First-principles data

compound, symmetry, case, method, remark, result
HgPb₄S₃Se₂, I4mm, -, MACE-MPA-0 (machine-learned potential), -, second-order elastic constant C44 10.38 GPa; Poisson's ratio (Hill) 0.304; polycrystalline longitudinal sound velocity 2.874 km s⁻¹; polycrystalline transverse sound velocity 1.524 km s⁻¹; elastic Debye temperature θD 167.8 K
Tl₃CuSb₂Te₂, P4̄m2, -, PET-OMAD-S (machine-learned potential), -, second-order elastic constant C44 20.56 GPa; Poisson's ratio (Hill) 0.337; polycrystalline longitudinal sound velocity 2.907 km s⁻¹; polycrystalline transverse sound velocity 1.441 km s⁻¹; elastic Debye temperature θD 149.1 K
AcNaSbH, P6̄m2, under uniaxial strain of +2% in the [0001] direction, SevenNet-l3i5+D3(BJ) (machine-learned potential), without LO-TO splitting, highest optical phonon frequency at Γ 837 cm-1
K₆Fr₂Te₃Se, Fmm2, -, PBEsol, -, ε(0) 7.3
GaIr₂W, P4/mmm, -, r2SCAN, -, basal-plane resistivity due to electron-phonon scattering at 300 K 10.60 μΩ-cm; phonon contribution to the c-axis resistivity at 300 K 8.095 μΩ-cm; electron-phonon coupling parameter 0.517; electronic mean free path at T = 300 K 17.07 nm
calcium magnesium silicide, F4̄3m, -, PET-OMAD-S (machine-learned potential), -, Voigt–Reuss–Hill shear modulus 27.41 GPa; Young's modulus (Voigt–Reuss–Hill average) 68.15 GPa; second-order elastic constant C11 94.09 GPa; second-order elastic constant C12 19.31 GPa; second-order elastic constant C44 22.22 GPa; Poisson's ratio (Hill) 0.243
ordered Sn₀.₅Ge₀.₂₅Si₀.₂₅, Pmm2, P = 0.5 GPa, optB88-vdW, -, mean density of states in a window of roughly ±0.2 eV centred on EF 0.065 states/eV per atom
PbPdLa, P6₃mc, -, PET-OMAD-S (machine-learned potential), -, heat of formation -0.77 eV per atom
SnV₃N, Pm3̄m, -, LDA, -, mean density of states in a window of roughly ±0.2 eV centred on EF 1.046 states/eV per atom; Voigt–Reuss–Hill shear modulus 89.61 GPa; Young's modulus (Voigt–Reuss–Hill average) 237.9 GPa; second-order elastic constant C11 373.0 GPa; second-order elastic constant C12 158.1 GPa; second-order elastic constant C44 79.35 GPa
Ni₂PtFe₃, Cmmm, -, EAM (force field), -, lowest Γ-point phonon frequency excluding acoustic modes (imaginary reported as negative) 124.9 cm-1
Bi₂ZnMgLi₂, P4̄m2, in the Li₂MgZnSb₂ lattice, r2SCAN, without LO-TO splitting, highest optical phonon frequency at Γ 359 cm-1
ordered In₀.₆₂₅Al₀.₃₇₅As, Cm, -, HSE06, -, cell parameter a 27.55 angstrom; lattice parameter b 4.200 angstrom; c lattice constant 7.281 angstrom; volumetric mass density 4.964 g/cm3; average nearest-neighbor distance 2.527 angstrom; angle between the a and c axes of the conventional cell 95.11 deg
Al₂Ga₂B₃Sb₇, I4̄m2, -, r2SCAN, without LO-TO splitting, highest optical phonon frequency at Γ 522 cm-1
Hf₃C₂N, P3̄m1, -, PBEsol, -, average volume per atom 12.0 A^3/atom
Sn₃Ge₃S₃Te₂Se, Cm, -, r2SCAN, -, average volume per atom 26.4 A^3/atom
spinel MgGa2O4, Fd-3m, -, MACE-MPA-0+D3(BJ) (machine-learned potential), -, average volume per atom 10.5 A^3/atom
CuNi₂Co, R3̄m, -, r2SCAN, -, average volume per atom 10.8 A^3/atom
CoLaC₂, Amm2, -, HSE06, -, mean density of states in a window of roughly ±0.2 eV centred on EF 0.095 states/eV per atom
Sn4N, Cmmm, -, PBEsol, without LO-TO splitting, highest optical phonon frequency at Γ 230 cm-1
Zr2AgAl, P4/mmm, -, WC, -, average volume per atom 18.8 A^3/atom
VCsOBr₃Cl, P1, in the RbVOBr₃Cl lattice, r²SCAN+rVV10, -, lowest Γ-point phonon frequency excluding acoustic modes (imaginary reported as negative) 61.66 cm-1
ThK₂Br₆, P3̄1m, under uniaxial strain of +2% in the [112̄0] direction, r²SCAN+rVV10+SOC, -, average volume per atom 39.6 A^3/atom
Cu2BrI, P42cm, -, rVV10, -, me* 0.44 m_0
ZrWSi₂, P2₁/m, -, r²SCAN+SOC, -, average volume per atom 15.8 A^3/atom
Be2CdZn3Se6, P3m1, -, TASK, -, me* 0.20 m_0
L12 Ni₃Ti, -, -, PBEsol, "doubtful: the average over energy may be far from the value at the Fermi level itself, and can even change the other way", mean density of states in a window of roughly ±0.2 eV centred on EF 0.493 states/eV per atom; mean carrier speed at the Fermi energy 1.906 10⁵ m/s
ScLaS₃, Cmcm, -, PBEsol, without LO-TO splitting, highest optical phonon frequency at Γ 358 cm-1
YNiCu, P-6m2, -, PBEsol, -, "mean density of states in a window of roughly ±0.2 eV centred on EF 0.688 states/eV per atom; mean carrier speed at the Fermi energy 3.970 10⁵ m/s; intraband plasma frequency ωp (isotropic average) 4.571 eV; ħω_p,ab 4.825 eV; ωp ∥ c 4.017 eV; ⟨ρλ⟩ (orientational average) 11.12 10⁻¹⁶ Ω m²"
SrSe2, C2/c, -, HSE06, -, volumetric mass density 4.616 g/cm3; average nearest-neighbor distance 2.655 angstrom; cell parameter a 9.586 angstrom; lattice parameter b 4.756 angstrom; c lattice constant 8.867 angstrom; angle between the a and c axes of the conventional cell 119.1 deg
gallium(I) bromide, C2/m, in the GaCl lattice, PET-OMAD-S+D3(BJ) (machine-learned potential), -, lowest Γ-point phonon frequency excluding acoustic modes (imaginary reported as negative) 26.05 cm-1
NbTiO₄, Cmmm, -, SevenNet-0 (machine-learned potential), -, average volume per atom 11.5 A^3/atom
TiSc₂SrO₆, P3̄m1, -, PBEsol, -, heat of formation -3.13 eV per atom